Simulation summary

- TiTaNi₄ (space group P4/mmm): DFT (r2SCAN) ρ × λ (worst axis) 32.9 ×10⁻¹⁶ Ω m²
- Ag₅Ge₂Te₇ (space group C2): r²SCAN+rVV10 ρ × λ (worst axis) 79.8 ×10⁻¹⁶ Ω m²
- Mg₃Pd₁₂Al (space group P4/mmm): DFT (r2SCAN) ρ × λ (worst axis) 11.3 ×10⁻¹⁶ Ω m²
- YNi₁₂B₆ (space group R-3m): DFT (r2SCAN) ρ × λ (worst axis) 14.8 ×10⁻¹⁶ Ω m²
- AgAu2Zn5 (space group I4/mmm): DFT (r2SCAN) ρ × λ (worst axis) 11.0 ×10⁻¹⁶ Ω m²
- Sc4Mg3In2 (space group P-3m1): DFT (r2SCAN) ρ × λ (worst axis) 32.6 ×10⁻¹⁶ Ω m²
- BaPt₂Si₂ (space group Fddd): DFT (r2SCAN) ρ × λ (worst axis) 24.0 ×10⁻¹⁶ Ω m²
- YNbSi (space group P4/nmm): DFT (r2SCAN) ρ × λ (worst axis) 44.8 ×10⁻¹⁶ Ω m², transport spin polarisation 24 %
- RuPt₂Al₄ (space group R-3m): DFT (r2SCAN) ρ × λ (worst axis) 47.2 ×10⁻¹⁶ Ω m²
- HfNi3P2 (space group C2/m): DFT (r2SCAN) ρ × λ (worst axis) 28.9 ×10⁻¹⁶ Ω m²
- Ca₂In (space group Pnma): DFT (r2SCAN) ρ × λ (worst axis) 62.3 ×10⁻¹⁶ Ω m²
- TiCu4Zn (space group Pmmm): DFT (r2SCAN) ρ × λ (worst axis) 12.7 ×10⁻¹⁶ Ω m²
- Y₂CuAl (space group Amm2): DFT (r2SCAN) ρ × λ (worst axis) 27.6 ×10⁻¹⁶ Ω m², transport spin polarisation 7 %
- Mn6CoRu (space group Cmmm): DFT (r2SCAN) ρ × λ (worst axis) 24.8 ×10⁻¹⁶ Ω m², transport spin polarisation 20 %
- Ni5Ga2Te4 (space group P-3m1): r²SCAN+rVV10 ρ × λ (worst axis) 32.4 ×10⁻¹⁶ Ω m²
- MoPt6Zn (space group P4/mmm): DFT (r2SCAN) ρ × λ (worst axis) 36.2 ×10⁻¹⁶ Ω m²
- Mn₆Rh₅Pt (space group Immm): DFT (r2SCAN) ρ × λ (worst axis) 31.4 ×10⁻¹⁶ Ω m²
- HfTi2C (space group Cmmm): DFT (r2SCAN) ρ × λ (worst axis) 16.1 ×10⁻¹⁶ Ω m²
- SrLaAu (space group Cmcm): DFT (r2SCAN) ρ × λ (worst axis) 27.5 ×10⁻¹⁶ Ω m²
- Ta₈NbMo₂ (space group C2/m): DFT (r2SCAN) ρ × λ (worst axis) 9.17 ×10⁻¹⁶ Ω m²
- Sr3Ga4 (space group Immm): DFT (r2SCAN) ρ × λ (worst axis) 45.4 ×10⁻¹⁶ Ω m²
- TlAgMn₂Br₈ (space group P-3): r²SCAN+U+rVV10 ρ × λ (worst axis) 360 ×10⁻¹⁶ Ω m², transport spin polarisation 100 %
- Cu₂SeF (space group C2/m): DFT (r2SCAN) ρ × λ (worst axis) 76.5 ×10⁻¹⁶ Ω m²
- Nb₂AlSb₃ (space group P-4m2): DFT (r2SCAN) ρ × λ (worst axis) 80.5 ×10⁻¹⁶ Ω m²
- Au₅Si₂Bi₂ (space group P-1): DFT (r2SCAN) ρ × λ (worst axis) 26.4 ×10⁻¹⁶ Ω m²
- iron distannide (FeSn₂) (space group Fddd): DFT (r2SCAN) ρ × λ (worst axis) 18.6 ×10⁻¹⁶ Ω m², transport spin polarisation 79 %
- HfPd₂Au₄ (space group C2/m): DFT (r2SCAN) ρ × λ (worst axis) 47.0 ×10⁻¹⁶ Ω m²
- MgFeRh₂ (space group P4/mmm): DFT (r2SCAN) ρ × λ (worst axis) 23.7 ×10⁻¹⁶ Ω m², transport spin polarisation 27 %
- FeNiPd₄ (space group C2/m): DFT (r2SCAN) ρ × λ (worst axis) 12.4 ×10⁻¹⁶ Ω m², transport spin polarisation 37 %
- BaAu2Ge2 (space group I4/mmm): DFT (r2SCAN) ρ × λ (worst axis) 25.5 ×10⁻¹⁶ Ω m²
- BaCuIn₃ (space group I4mm): DFT (r2SCAN) ρ × λ (worst axis) 20.1 ×10⁻¹⁶ Ω m²
- Mg₉Si₅ (space group R-3c): DFT (r2SCAN) ρ × λ (worst axis) 506 ×10⁻¹⁶ Ω m²